Computed values

Compound	Space group	System	Theory	Remark	Result
FeCu₄Ni₄	I4/mmm, no. 139	-	PET-OMat-S (machine-learned potential)	-	formation energy 0.04 eV per atom
Au₂CoSn	F-43m, no. 216	-	PBEsol	-	magnetic moment 0.31 μB per atom
Ge7STe6	R-3m	-	r2SCAN	doubtful: the gap is so narrow that the bands may be crossed or inverted	computed band gap 0.11 eV
LaLuO₃	P3m1, no. 156	+1.5% uniaxial strain along [11-20]	PBEsol	doubtful	hole mass (harmonic mean over directions) 1.151 m_e